crystal & symmetry & system & method & remark & result \\
\hline
tetragonal B2CS (110) & I-42d & film thickness 10.2 Å & GW (G0W0@PBEsol) & - & theoretical minimum direct band gap 2.178 eV \\
monoclinic YAgS2 (110) & C2/m & film thickness 11.5 Å & r2SCAN+D3(BJ)-ATM+SOC & doubtful: it includes the strain energy of another functional's geometry & surface energy σ 0.80 J m⁻² \\
In2TeS & Ima2 & - & HISS & - & electron effective mass 0.33 m_e \\
monoclinic IrTe5 & C2/m & - & hybrid DFT (HSE06) & - & theoretical band gap 0.00 eV \\